DFT results

Within transition-state theory on optB88-vdW//r2SCAN+rVV10 (no better than guessing on published processes), the initial uptake of tetrakis(dimethylamido)hafnium after the inhibitor 3-hexyne (100 Pa; a full layer wherever it stays) on clean W(110) vs. amorphous Ta2O5 with 4.7 OH/nm² (precursor at 10 Pa) (remark: r2SCAN+rVV10 missed its lab check on sticking probabilities; first steps on ideal surfaces, not a film's selectivity; one patch of a glass that a learned potential made; the slab has a lower form; this approach missed its lab check on selectivity; uptake on Ta2O5 may be too high; uptake on W(110) is rough) is found to have an orders of magnitude by which uptake on W(110) is faster than on Ta2O5 at 150 °C of -20.1, an orders of magnitude by which uptake on W(110) is faster than on Ta2O5 at 250 °C of -18.3 and an orders of magnitude by which uptake on W(110) is faster than on Ta2O5 at 350 °C of -17.1.